First-principles data

Au substituting for Ni (next to 6 Al and 6 Ni) in Ni5Al3 (space group Cmmm) (1 in 20) was studied in DFT-r2SCAN, where its density of states within about 0.4 eV of the Fermi level equals 0.454 states/eV per atom.
Within MS2, neutral S on the Se site (site 2 of 3) in Zn$_7$SSe$_6$ (space group Imm2, orthorhombic) (28 atoms per supercell) is found to have a computed widest gap near the Fermi level of 1.707 eV and a computed gap between filled and empty levels of 1.707 eV.